Calculated properties

With PBEsol, we obtain for Ta2Ti3Ir in R-3m, no. 166 an elastic constant C33 of 330.9 GPa, an elastic constant C44 of 94.61 GPa, a Poisson's ratio (Hill average) of 0.315, a longitudinal speed of sound in a polycrystal of 5.026 km/s, a transverse speed of sound in a polycrystal of 2.612 km/s and an elastic Debye temperature of 343.7 K.